DFT results

With r2SCAN+rVV10, we obtain for barium and tantalum co-doped ZrO2, antipolar orthorhombic phase (Pbca), at 3.12% and 6.25% of cation sites, respectively (σ = 0, single SQS configuration, Zr29Ta2BaO64) an effective coordination of O atoms of 3.3 and a mean bond length around O of 2.141 Å.